Simulation summary

HSE06 gives an AuAgRb2H6(100) slab in I4/mmm (thickness t = 8.7 Å) a distance between the top and bottom atomic planes of the slab of 8.430 Å and a minimum distance between any two atoms of 1.627 Å.